Calculated properties

Q: What does HSE06 give for a neutral V<sub>N</sub> center in Ta<sub>5</sub>MoN<sub>6</sub> (P-6, No. 174) (36-atom host supercell)?
A: The density of states within about 0.4 eV of the Fermi energy is 0.177 states/eV per atom.

Task: estimate the BLYP result for TiIrCuAl<sub>6</sub> (P4mm, No. 99).
Answer: density of states within about 0.4 eV of the Fermi energy 0.442 states/eV per atom

Task: estimate the SOGGA11 result for a neutral Zn vacancy (site 1 of 4) in ZrTi3Zn8 (P3m1) (36-atom cell).
Answer: density of states within about 0.4 eV of the Fermi energy 0.776 states/eV per atom, spin polarization near E<sub>F</sub> -1.74 %, total magnetic moment per cell 14.09 Bohr magnetons and maximum local spin moment 0.985 Bohr magnetons

Q: What does r2SCAN give for Cr<sub>2</sub>NbMoN<sub>4</sub> (P3m1, No. 156)?
A: The density of states within about 0.4 eV of the Fermi energy is 0.512 states/eV per atom.

Task: estimate the r2SCAN result for a neutral V<sub>N</sub> center (next to 6 Sc) in YSc<sub>2</sub>N<sub>3</sub> (P-3m1, No. 164) (24-atom host supercell).
Answer: density of states within about 0.4 eV of the Fermi energy 0.128 states/eV per atom

Q: What does PBEsol give for a neutral O<sub>i</sub> center in Ti<sub>5</sub>Si<sub>3</sub>N (P6<sub>3</sub>/mcm, No. 193) (36-atom host supercell)?
A: The density of states within about 0.4 eV of the Fermi energy is 0.506 states/eV per atom.

Q: What does r2SCAN+rVV10 give for a neutral V<sub>Co</sub> center (site 1 of 4) in TaNbW<sub>2</sub>Co<sub>8</sub> (P3m1, No. 156) (36-atom host supercell)?
A: The density of states within about 0.4 eV of the Fermi energy is 1.042 states/eV per atom, the spin polarization near E<sub>F</sub> is -28.49 %, the total magnetic moment per cell is 39.82 Bohr magnetons and the maximum local spin moment is 1.752 Bohr magnetons.

Q: What does vdW-DF3-opt1 give for a Na<sub>As</sub> center in silver arsenate (P-43n, No. 218) (1/4 substitution)?
A: The density of states within about 0.4 eV of the Fermi energy is 0.447 states/eV per atom.

Q: What does HSE03 give for a neutral Cr vacancy in CrIr2Zn (P4/mmm) (32-atom cell)?
A: The density of states within about 0.4 eV of the Fermi energy is 0.554 states/eV per atom.

Q: What does r2SCAN+SOC give for half-Heusler ZrRuSb?
A: The density of states within about 0.4 eV of the Fermi energy is 1.075 states/eV per atom.

Q: What does r2SCAN give for Sr<sub>6</sub>LiMgPd<sub>6</sub> (C2/m, No. 12)?
A: The density of states within about 0.4 eV of the Fermi energy is 0.408 states/eV per atom, the G<sub>H</sub> is 20.33 GPa, the Hill Young's modulus E<sub>H</sub> is 53.01 GPa, the formation energy referenced to the Cmcm phases of Sr<sub>3</sub>MgPd<sub>3</sub> and Sr<sub>3</sub>LiPd<sub>3</sub> is -1.407 meV/atom, the Hill-averaged Poisson ratio is 0.304 and the polycrystalline longitudinal elastic wave velocity v<sub>l</sub> is 3.623 km/s.

Task: estimate the LDA result for an Au<sub>Pt</sub> center (6-fold site) in PuPt<sub>5</sub> (F-43m, No. 216) (1/20 substitution) (remark: not the ground state).
Answer: density of states within about 0.4 eV of the Fermi energy 1.760 states/eV per atom, spin polarization near E<sub>F</sub> 63.75 % and maximum local spin moment 4.398 Bohr magnetons

Q: What does r2SCAN+D3(BJ)-ATM+SOC give for a P<sub>S</sub> center (3-fold site) in Chevrel-phase KMo<sub>6</sub>S<sub>8</sub> (1/16 substitution)?
A: The density of states within about 0.4 eV of the Fermi energy is 0.522 states/eV per atom.

Q: What does HSE06 give for a Hf<sub>V</sub> center in L12 VCo<sub>3</sub> (doped with 12.5% hafnium)?
A: The density of states within about 0.4 eV of the Fermi energy is 0.302 states/eV per atom.

Q: What does HSE06 give for a Te<sub>Se</sub> center (next to 1 Ca and 5 La) in CaLa<sub>4</sub>Se<sub>5</sub> (I4/m, No. 87) (1/15 substitution)?
A: The density of states within about 0.4 eV of the Fermi energy is 0.395 states/eV per atom.

Task: estimate the LDA (VWN) result for Ni<sub>3</sub>CuAl<sub>4</sub> (Pmmm, No. 47).
Answer: density of states within about 0.4 eV of the Fermi energy 0.333 states/eV per atom

Task: estimate the r2SCAN result for a Pb<sub>Ag</sub> center in AgMnSnSe<sub>4</sub> (Imma, No. 74) (1/4 substitution).
Answer: density of states within about 0.4 eV of the Fermi energy 0.273 states/eV per atom, spin polarization near E<sub>F</sub> 55.39 %, total magnetic moment per cell 16.86 Bohr magnetons and maximum local spin moment 4.213 Bohr magnetons

Q: What does PBEsol give for Mg<sub>4</sub>Rh<sub>2</sub>PtAu (R-3m, No. 166)?
A: The density of states within about 0.4 eV of the Fermi energy is 0.268 states/eV per atom.

Q: What does HISS give for a neutral V<sub>Co</sub> center (next to 4 Co, 4 Rh and 4 W) in TiWRh<sub>3</sub>Co<sub>3</sub> (P-4m2, No. 115) (32-atom host supercell)?
A: The density of states within about 0.4 eV of the Fermi energy is 0.333 states/eV per atom.

Task: estimate the rev-vdW-DF2 result for W2TiMoSe8 (Pmm2).
Answer: density of states within about 0.4 eV of the Fermi energy 0.345 states/eV per atom

Q: What does rev-vdW-DF2 give for TiTa<sub>2</sub>VSi<sub>8</sub> (C2, No. 5)?
A: The density of states within about 0.4 eV of the Fermi energy is 0.462 states/eV per atom.

Task: estimate the PBEsol result for BaCaCo<sub>5</sub>Ge<sub>4</sub> (Cm, No. 8).
Answer: density of states within about 0.4 eV of the Fermi energy 0.815 states/eV per atom, spin polarization near E<sub>F</sub> -20.90 %, maximum local spin moment 0.724 Bohr magnetons and formation energy referenced to the C2/m phases of Ba<sub>2</sub>Co<sub>5</sub>Ge<sub>4</sub> and Ca<sub>2</sub>Co<sub>5</sub>Ge<sub>4</sub> 23.32 meV/atom

Q: What does HISS give for a neutral Zn<sub>Ga</sub> center (4-fold site) in Sr<sub>2</sub>ZnGa<sub>2</sub> (C2/m, No. 12) (30-atom host supercell)?
A: The density of states within about 0.4 eV of the Fermi energy is 0.472 states/eV per atom.

Q: What does PBEsol give for a neutral As interstitial in K2Sc2As2O (I4/mmm) (35-atom cell)?
A: The density of states within about 0.4 eV of the Fermi energy is 0.169 states/eV per atom.

Task: estimate the HSE06+D3(BJ) result for a Zr<sub>Hf</sub> center (site 2 of 3) in Hf<sub>3</sub>S<sub>4</sub>Te<sub>2</sub> (P3m1, No. 156) (1/12 substitution).
Answer: density of states within about 0.4 eV of the Fermi energy 0.147 states/eV per atom

Q: What does rVV10 give for a neutral S<sub>i</sub> center in VSnS<sub>3</sub>Te (P3m1, No. 156) (24-atom host supercell)?
A: The density of states within about 0.4 eV of the Fermi energy is 0.473 states/eV per atom, the spin polarization near E<sub>F</sub> is 52.64 %, the total magnetic moment per cell is 6.206 Bohr magnetons and the maximum local spin moment is 1.535 Bohr magnetons.

Task: estimate the PBEsol result for a neutral V<sub>Y</sub> center (11-fold site) in Y<sub>6</sub>NiSb<sub>2</sub> (P-62m, No. 189) (27-atom host supercell) (remark: doubtful: the average over energy may be far from the value at the Fermi level itself, and can even change the other way).
Answer: density of states within about 0.4 eV of the Fermi energy 1.171 states/eV per atom

Q: What does PBEsol give for RhBi2 (P-1)?
A: The density of states within about 0.4 eV of the Fermi energy is 0.349 states/eV per atom.

Task: estimate the HSE06 result for Sc<sub>4</sub>Pd<sub>2</sub>CuGa (R-3m, No. 166).
Answer: density of states within about 0.4 eV of the Fermi energy 0.473 states/eV per atom

Task: estimate the r2SCAN result for a Si<sub>As</sub> center in InGaAsSb (P4mm, No. 99) (1/8 substitution).
Answer: density of states within about 0.4 eV of the Fermi energy 0.348 states/eV per atom

Task: estimate the r2SCAN result for Au substituting for Pt in Pt3Al (Pm-3m) (1 in 24).
Answer: density of states within about 0.4 eV of the Fermi energy 0.567 states/eV per atom

Task: estimate the r2SCAN result for an Au<sub>Pt</sub> center in PtNiGe<sub>2</sub> (P2<sub>1</sub>/m, No. 11) (doped with 12.5% gold).
Answer: density of states within about 0.4 eV of the Fermi energy 0.344 states/eV per atom